Simulation summary

| Compound | Symmetry | Case | Method | Remark | Result |
|---|---|---|---|---|---|
| a free-standing (100) film of 6 cation layers cut from monoclinic (P21/c) Hf0.5Zr0.5O2 | - | Hf and Zr in alternate planes, 1×2 cell, bare | LDA on r2SCAN+rVV10 geometries | not checked against measurements | specific surface energy (mean of both faces) 1.92 J m⁻²; excess energy over the monoclinic bulk crystal (space group P21/c) 547.3 meV per cation; magnitude of the vacuum-level offset between the two faces 0.00 eV |
| wz-CoO(0001) with 5.7 bridging OH nm⁻², as a model of the native oxide on cobalt | - | reaction O-H* + Ru(EtCp)2 → O-Ru(EtCp)* + EtCpH (Ru(EtCp)2 = bis(ethylcyclopentadienyl)ruthenium) at a full inhibitor layer of butanethiol (bound by BuSH + OH* → C4H9S* + H2O; 5.7 per nm²), less one molecule per cell,, 1.40 nm² supercell | optB88-vdW//r2SCAN+rVV10 | not checked against measurements; a structure isn't fully relaxed; from a constrained structure, not a true saddle; this method nearly closes the oxide's gap | transition-state energy relative to the separated reactants 5.01 eV; E_TS − E_IS, with the adsorbed state as initial state (IS) 5.81 eV; ΔE‡ shift of the TS level by the inhibitor (inhibited − uninhibited, best site on each) 4.38 eV |
| Al2Ti | Cmmm | r2SCAN structure, axes a < c < b | r2SCAN + Boltzmann transport with a constant mean free path | this method missed its lab check; the bands' parts of the mean Hall coefficient nearly cancel, so unequal scattering could change even its sign | ordinary R_H at 295 K (H ∥ a, low-field limit, negative if electron-like) -1.07 ×10⁻¹⁰ m³/C; ordinary R_H (B ∥ b, B → 0, 295 K) -0.551 ×10⁻¹⁰ m³/C; low-field ordinary Hall coeff. (295 K, B ∥ c, n-type negative) 0.943 ×10⁻¹⁰ m³/C; ordinary R_H at 295 K (low-field limit, directional average, negative if electron-like) -0.227 ×10⁻¹⁰ m³/C |
| breaking of the In-As bond in a cluster model of InAs, InCl2(H2O)-AsH2, on reaction with HBr in the aqueous phase | - | explicit solvation by 3 extra waters, 1 molar etchant in preassociated form, bond from metal to entering group formed first | PBE0-D3(BJ)/SMD//B3LYP-D4 | this method missed its lab check; the change with temperature is unreliable; the metal has fewer neighbors than in many solids, so may react far more easily than its film; the metal may hold too few waters; ωB97M-V's barriers on metals are below measured ones | common logarithm of the transition-state theory (TST) rate per bond per second with 1 molar pre-associated etchant at 80 °C 6.0 |
| single gas-phase pair of neutral Cd and Ba atoms | - | energy: CM frame, scattering: classical, potential: repulsive part, state: lowest found | scalar-relativistic r2SCAN | not checked against measurements | transport cross section at 100 eV 5.66 Å²; transport cross section at 300 eV 3.62 Å²; transport cross section at 1000 eV 2.08 Å²; transport cross section at 3000 eV 1.12 Å² |
| IrAl(001)/PbTiO3(001)/IrAl(001) capacitor (P4mm film, Ir-terminated electrodes) under short-circuit boundary conditions | - | 17 cation-containing layers counted from one interface to the other in the polarization direction, TiO2 facing the electrodes, IrAl of CsCl type strained into registry with the film, atomically abrupt, monodomain | r2SCAN+rVV10 | not checked against measurements; the electrode is strained by up to 8.3% | polar cation–anion off-centring along the film normal in cation layer 7 0.29 Å; polar cation–anion off-centring along the film normal in cation layer 8 0.38 Å; polar cation–anion off-centring along the film normal in cation layer 9 0.29 Å; polar cation–anion off-centring along the film normal in cation layer 10 0.38 Å; polar cation–anion off-centring along the film normal in cation layer 11 0.29 Å; polar cation–anion off-centring along the film normal in cation layer 12 0.38 Å |
| hydrogenated amorphous silicon nitride (SiN:H) with 20% H (modelled as Si44N62H26) | - | reaction Si-N + H2 → Si-H + H-N of one molecule with one Si-N bond, at one 1.88 Å bond picked for a low transition state, with the attacked Si bonded to 4 N, and the leaving N to 3 Si at angles of 119° and 129° to the bond | rev-vdW-DF2 on r2SCAN+rVV10 geometries | not checked against measurements; the glass is a bond-switching model; counted from a lower form of the glass | energy of the pre-reaction complex relative to the gas-phase molecule and the bare glass 0.32 eV |
| amorphous In-Ga-Zn-O (In:Ga:Zn = 1:1:4) | - | O atom (bonded to 1 Ga and 3 Zn at 1.87 to 2.06 Å), sample 4, generated by quenching, no defect introduced | LAK on r2SCAN geometries | such values missed their lab check; a learned potential made the glass | ¹⁷O quadrupole coupling constant (C_Q) -3.27 MHz |
| gas-phase EI fragmentation pathway Sb(CF3)2 + e⁻ → [Sb(CF3)]⁺ + CF3 + 2e⁻ | - | - | ωB97M-V//ωB97X-D3(BJ) | not checked against measurements | thermochemical threshold at 0 K 11.22 eV |
| gaseous GaCl2(NMe3) | - | name: dichloro(trimethylamine)gallium | ωB97X-D3(BJ) | - | Hirshfeld charge q(Ga) 0.26 e; Hirshfeld atomic charge of each Cl -0.28 e; Hirshfeld charge on the trimethylamine ligand 0.30 e; Hirshfeld spin on Ga 0.69; Hirshfeld spin population per Cl atom 0.10; Hirshfeld spin population on the trimethylamine ligand 0.1 |
| c-BAs | - | hydrogen on the arsenic site (H(As)) | r2SCAN with HSE06 band edges | a lower state may be missing | zero-phonon energy for hole capture at a centre of charge -1 0.93 eV; relaxation energy E_rel (hole capture, initial charge -1) 0.08 eV; ⟨ħω⟩ (h⁺ capture, initial q = -1) 65 meV; HR factor S, lower limit (h⁺ capture, charge state -1) 1.3; classical hole capture barrier from the configuration coordinate diagram (initial charge -1) 2.20 eV; emission FWHM at 300 K for hole capture in charge state -1 0.19 eV |
| amorphous In-Ga oxide (In:Ga = 1:2) | - | In atom (neighbours O at 2.09, 2.18, 2.20 and 2.42 Å; nearest metal Ga at 3.09 Å; 2.07 Å from the defect) with the most spin in its sphere at an O vacancy (charge +1; the missing O was bonded to 1 In and 2 Ga; nearest metals In at 2.1 Å, Ga at 2.3 Å, Ga at 2.4 Å, In at 3.1 Å and Ga at 3.5 Å) | r2SCAN meta-GGA | a learned potential made the glass; this form is never the stable one in HSE06 | s-orbital spin population in the atom's PAW sphere 0.197 electrons; α minus β p-electron population in the atom's PAW sphere 0.086 electrons; d contribution to the atomic spin moment inside the PAW sphere -0.002 electrons |